| compound | symmetry | functional | computed direct band gap [eV] |
|---|---|---|---|
| SrCaC4N4S4 | C2 | rev-vdW-DF2 | 3.680 |
| Pb5HgS6 | P-3m1 | WC | 0.426 |